SCAN gives InSbTe2 [R3m] (remark: doubtful: it includes the strain energy of another functional's geometry) an enthalpy of formation of -0.13 eV atom⁻¹.
MACE-MPA-0+D3(BJ) (machine-learned potential) gives LiMoO4Rb [P31c] (-0.5% biaxial strain in the (0001) plane) an atomic volume of 18.2 Å³/atom.
HSE06 predicts that AlAs2In4N3 [Cm] (+2% uniaxial strain along [010], other dimensions held) has a calculated bandgap of 0.00 eV.
PBEsol gives Co2Hf2InIr2Zn [P-4m2] an atomic volume of 15.2 Å³/atom.
HSE06 gives Br6CrMgRb [P312] a largest local magnetic moment (spin contribution) of 3.057 Bohr magnetons.
HSE06 predicts that As2CrPd3 [Ibam] has a calculated bandgap of 0.00 eV.
r2SCAN predicts that Ga6MoNb [P4/mmm] (on the lattice of NbMoAl6) has an average nearest-neighbour interatomic distance of 2.694 Å and an average of the 12 shortest interatomic distances from the Ga site of 2.793 Å.
PBEsol predicts that AsLa4Se7 [P-4m2] has a bulk modulus B0 of 76 GPa.
r2SCAN gives AlPt3Rh2 [Cmmm] a θD^el of 337.9 K.
HSE06 gives GeO4Ti [I-4] a calculated lowest direct band-gap energy E_dir of 6.357 eV.
LDA gives BGaP2 [P3m1] (+0.8% biaxial strain in the (11-20) plane) a calculated bandgap of 0.00 eV.
r2SCAN gives Ba2CoPtN [P4/mmm] (at 6 GPa) a N(E) within ~0.4 eV of EF of 0.310 states/eV per atom and a largest local magnetic moment (spin contribution) of 1.355 Bohr magnetons.